r2SCAN+rVV10 predicts that substitutional Pb on the W site in freestanding 2H-WSe2 monolayer (remark: not checked against measurements) has a formation energy when neutral (from fcc Pb and bcc W) of 5.20 eV.
r2SCAN+rVV10 predicts that substitutional Ti on the S site in freestanding 1T-HfS2 monolayer (remark: depends on the cell's size; the same atoms are lower as another defect; not checked against measurements) has a formation energy when neutral (from hcp Ti and α-S) of 4.79 eV.
rev-vdW-DF2 predicts that the F_S + V_S pair on opposite faces of a free-standing 2H-WS2 monolayer (remark: the same atoms are lower as another defect; not checked against measurements) has a formation energy when neutral (from F2 gas and α-S) of 2.67 eV.
r2SCAN+rVV10 gives B-site Y substitutional in a freestanding hexagonal BN sheet (remark: depends on the cell's size; a lower bound, as the guest's own compounds aren't counted; not checked against measurements) a formation energy when neutral (B-rich, with Y from hcp Y) of 2.77 eV and a formation energy when neutral (N-rich, with Y from hcp Y) of 0.08 eV.
HSE06 hybrid DFT gives free-standing 2H-MoS2 ML with Ru at one Mo site and an H atom adsorbed beside it (remark: a hybrid suits the metal reservoir poorly; not checked against measurements) a formation energy when neutral (from hcp Ru, H2 gas and bcc Mo) of 3.06 eV.